Computed values

When Sc6HfZr (space group Pmm2) is calculated with WC, the density of states within about 0.4 eV of the Fermi level is 1.547 states/eV per atom.